DFT results

Q: What does r2SCAN+rVV10 give for initially bare CoSi2(111), ending in a Si-Co-Si trilayer, after adsorbing 24.6 H per nm² (1.10 nm² cell) (remark: a rebuilt layer, which a real surface needn't reach; from a provisional projection)?
A: The initial mean ICOHP of intact Si–Co backbonds, surface Si later bonded to 1 added H is -2.12 eV and the mean ICOHP of the intact Si–Co back bonds after modification, for surface Si bonded to 1 added H is -1.90 eV.